Crystal  Space group  Functional  DOS within ~0.4 eV of E_F [states/eV per atom]
YInGaP3  C2/m  LAK  0.218